{"compound": "Cu2SiSe3", "space_group": "#36", "method": "rSCAN", "remark": "doubtful: it includes the strain energy of another functional's geometry", "E_form [eV atom⁻¹]": -0.35}
{"compound": "Zr2Pt2TeS2Se5", "space_group": "#6", "method": "rev-vdW-DF2", "V/N [Å^3/atom]": 22.7}
{"compound": "CsScGeBr6", "space_group": "#149", "system": "(11-20) facet, t_film = 7.0 Å", "method": "PBEsol", "computed band-gap energy [eV]": 2.92}
{"compound": "Au3CuIn", "space_group": "#59", "system": "(100) facet, t_film = 8.3 Å", "method": "r²SCAN", "surface energy [J/m^2]": 0.89}
{"compound": "NiPt3O8", "space_group": "P-3m1", "method": "r2SCAN+rVV10", "ρ_calc [g/cc]": 9.690, "mean nearest-neighbor separation [Å]": 1.956, "lattice constant a [Å]": 6.095, "c-axis length [Å]": 4.111, "average distance from Ni to its 6 nearest neighbors [Å]": 1.912, "average distance from Pt to its 6 nearest neighbors [Å]": 2.024}
{"compound": "Ag3SnSe3", "space_group": "#148", "system": "neutral Se(Sn), 28-atom host supercell", "method": "r²SCAN", "density of states within about 0.4 eV of the Fermi energy [states/eV per atom]": 0.246}
{"compound": "CuBC4N4", "space_group": "#215", "method": "evGW0@PBEsol", "strong optical absorption onset E_onset at 10 μm⁻¹ [eV]": 5.795, "R(589 nm) [%]": 6.877, "refractive index at a wavelength of 589 nm": 1.711, "imaginary refractive index (589 nm)": 0.000, "refractive index at a wavelength of 193 nm": 2.339, "imaginary refractive index (193 nm)": 1.136}
{"compound": "Eu2PBr", "space_group": "#166", "system": "(11-20) facet, t_film = 4.2 Å", "method": "PBEsol", "largest local spin magnetic moment μ_spin [μB]": 6.805}
{"compound": "GdTe3", "space_group": "#63", "system": "two-dimensional structure, 2L", "method": "rVV10", "largest local spin magnetic moment μ_spin [μB]": 6.980}
{"compound": "Ba4Ti3O10", "space_group": "#42", "system": "Zr(Ti) (site 1 of 2), 1/6 substitution", "method": "Hartree-Fock", "computed width of the largest electronic gap close to EF [eV]": 12.82, "computed occupied-unoccupied gap [eV]": 12.82}
{"compound": "HfSSe", "space_group": "#1", "system": "As(Se) (site 1 of 5), 1/10 substitution", "method": "PBEsol", "remark": "doubtful", "net magnetic moment of the simulation cell (spin only) [μB]": 0.195, "largest local spin magnetic moment μ_spin [μB]": 0.072}
{"compound": "MgHg3SeTe3", "space_group": "R3m", "system": "(11-20) surface, 4.5 Å film", "method": "r²SCAN", "surface energy [J/m^2]": 0.17}
{"compound": "TbPd2Ge2", "space_group": "#139", "lab value": "ordered moment 8.4 μB (for Tb)", "method": "r²SCAN", "density of states within about 0.2 eV of the Fermi energy [states/eV per atom]": 0.661, "DOS spin polarization near EF [%]": -32.19, "largest local spin magnetic moment μ_spin [μB]": 6.007}
{"compound": "HfCoIn5", "space_group": "#123", "system": "neutral Co(In) (12-fold site), 28-atom simulation cell, with respect to the elemental phases", "method": "MACE-MPA-0 (machine-learned potential)", "formation energy E_f [eV]": 0.13}
{"compound": "ZrPt3Al2", "space_group": "#194", "system": "Zn(Al), 1/12 substitution", "method": "r²SCAN", "density of states within about 0.4 eV of the Fermi energy [states/eV per atom]": 0.360}
{"compound": "PbSe", "space_group": "#194", "system": "(11-20) facet, t_film = 4.2 Å", "lab value": "bulk PbSe (rocksalt, Fm-3m): smallest direct gap 0.29 eV (300 K)", "method": "sX-LDA", "computed direct gap Eg,dir [eV]": 1.856}
{"compound": "Pd4CuSn", "space_group": "#12", "system": "neutral V(Pd) (next to 2 Cu, 7 Pd and 3 Sn), 36-atom simulation cell, with respect to the elemental phases", "method": "MACE-MPA-0 (machine-learned potential)", "formation energy E_f [eV]": 0.96}
{"compound": "Ba5O4", "space_group": "#87", "method": "MACE-MPA-0 (machine-learned potential)", "C44 [GPa]": 28.55, "Poisson's ratio νH in the Hill approximation": 0.255, "vL (polycrystal) [km/s]": 3.396, "transverse acoustic velocity vT in polycrystalline form [km/s]": 1.948, "Debye characteristic temperature from elastic data [K]": 217.8}
{"compound": "Zr2SeTe3", "space_group": "#6", "method": "rev-vdW-DF2", "V/N [Å^3/atom]": 28.8}
{"compound": "CaPd4In2", "system": "(100) film, about 12 Å thick (on the ordered crystal's own axes)", "method": "HSEsol", "WF [eV]": 3.55}
{"compound": "BaAuIn3", "space_group": "#107", "system": "(100) facet, t_film = 4.7 Å", "method": "PBEsol", "surface energy [J/m^2]": 0.74}
{"compound": "Nb2Sn3S7Se3", "space_group": "#8", "system": "two-dimensional structure, 2L", "method": "r²SCAN", "remark": "doubtful: the gap is so narrow that the bands may be crossed or inverted", "computed direct gap Eg,dir [eV]": 0.270}
{"compound": "Ga4BAs5", "space_group": "#160", "system": "neutral V(Ga) (site 3 of 4), 70-atom simulation cell, with respect to the elemental phases", "method": "r²SCAN", "formation energy E_f [eV]": 3.30}
{"compound": "Cs3KNa4Se2Te2", "space_group": "#107", "method": "PET-OMat-S (machine-learned potential)", "transverse acoustic velocity vT in polycrystalline form [km/s]": 1.507, "Debye characteristic temperature from elastic data [K]": 149.9}